In5AlP4Sb2 (P3m1); DFT (PBEsol); bulk modulus K: 58 GPa
PbH4 (I-43m); GLLB-SC (remark: doubtful); m_h* (harmonic average over directions): 1.104 m_0
Y2ZnSi (P4/mmm); SevenNet-0 (machine-learned potential); C44: 24.23 GPa; ν_VRH: 0.379; longitudinal sound velocity v_l (polycrystalline): 4.259 km s⁻¹; transverse elastic wave velocity in the polycrystal: 1.879 km s⁻¹; Debye temperature (elastic): 225.5 K
TiV3W8 (P-4m2); DFT (r2SCAN); mass per unit volume: 13.79 g/cm3; mean NN distance: 2.750 angstrom; cell length a: 5.217 angstrom; lattice constant c: 7.395 angstrom; mean bond length between the W site and its 6 nearest neighbours: 2.610 angstrom